Within DFT (PBEsol), Ta_Fe in L12-ordered Fe₃Pt (1/24 substitution) is found to have a lattice parameter a of 3.683 Å, an average nearest-neighbor distance at the 12-coordinate dopant site of 2.659 Å and a relative change in mean atomic volume of 0.799 %.
Within r2SCAN meta-GGA, Pb_Mo in B2 Mo₀.₅W₀.₅ (6.25% Pb doping) is found to have a lattice parameter a of 3.173 Å, an average nearest-neighbor distance at the 8-coordinate dopant site of 2.843 Å and a relative change in mean atomic volume of 1.360 %.